Computed values

When Sc4PdPt2Ga [R-3m] (-1.5% uniaxial strain along [0001]) is calculated with r2SCAN, the mean transverse strain is 0.459 %.